First-principles data

| compound | space group | system | theory | remark | net magnetic moment [μB per atom] |
|---|---|---|---|---|---|
| Al$_2$NiTi | Fm$\bar{3}$m | 4.5 GPa | LDA (VWN) | doubtful | 0.00 |
| CsCl-type HgMn | Pm$\bar{3}$m | - | LDA | - | 0.00 |